Simulation summary

[r²SCAN+rVV10] Y2SnCl2 (#166): density ρ = 4.31 g cm⁻³, decomposition energy (negative if stable) = 87 meV/atom, energy of cohesion = 4.75 eV/atom, DOS at EF = 0.16 per eV per atom
[r²SCAN+rVV10] GeBrF (#14): density ρ = 4.14 g cm⁻³, decomposition energy (negative if stable) = 23 meV/atom, energy of cohesion = 3.51 eV/atom